[transition-state theory on rev-vdW-DF2//r2SCAN+rVV10] non-crystalline SiO2 with 4.1 surface OH groups per square nanometer, MoO2Cl2 adsorbed on a full inhibitor layer of pyridine (bound by pyridine → pyridine*; 2.1 per nm²), 1.45 nm² supercell, gas pressure 10 Pa (remark: not checked against measurements; one patch of a glass that a learned potential made; the slab has a lower form; with estimated vibrations): log10 of the equilibrium site occupancy (fraction of sites) by the intact molecule at 400 °C, neglecting reactions = -7.0